Within r²SCAN, AlBe₂Ni₂ (space group I4/mmm, No. 139) is found to have an atomic volume of 10.4 Å³ per atom.

Within r²SCAN, B₅C₂N₅ (space group P3m1, No. 156) is found to have a ΔHf of -1.01 eV atom⁻¹.

K3PtAu2 (space group Cmcm) was studied in r²SCAN+rVV10, where its ΔHf equals -0.13 eV atom⁻¹.

Within r²SCAN+rVV10, LiCuTeI6 (space group R3) is found to have an atomic volume of 35.1 Å³ per atom.

InSr₂I₄Br (space group I4/mcm, No. 140) was studied in HSE, where its calculated Eg (direct) equals 3.64 eV.

Within r²SCAN, CsPd3PbSe2 (space group R-3m) is found to have a ΔHf of -0.57 eV atom⁻¹.

Within vdW-DF-cx, MoNCl (space group C2/m, No. 12) is found to have a net magnetization of 0.00 Bohr magnetons per atom.

Tl4InBrCl4 (space group R-3m) was studied in r²SCAN+rVV10, where its ΔHf equals -1.11 eV atom⁻¹.

Bi₂O₃ (space group P3̄m1, No. 164) was studied in r²SCAN, where its electronic part of the relative permittivity at the r²SCAN level equals 7.67.

Ba2MgMoN4 (space group P21) was studied in r²SCAN, where its atomic volume equals 18.2 Å³ per atom.

Within r²SCAN, BeCoF6 (space group R-3) is found to have a volumetric mass density of 4.06 g/cm^3 and an atomisation energy per atom of 4.07 eV atom⁻¹.

Within PBEsol, harmonic, InTcSc₂ (space group P4/mmm, No. 123) is found to have a softest optical mode frequency at q = 0 in GGA-PBEsol (negative if unstable) of 114 cm-1, a GGA-PBEsol frequency of the top Gamma-point phonon excluding the LO shift of 284 cm-1, a lowest phonon frequency at cell-doubling q-points (PBEsol, negative if imaginary) of 47 cm-1, a largest imaginary phonon frequency from PBEsol (shown as negative, 0 if none) of 0 cm-1, a maximum phonon frequency (PBEsol) of 285 cm-1 and a mean vibrational frequency calculated with the PBEsol functional of 161 cm-1.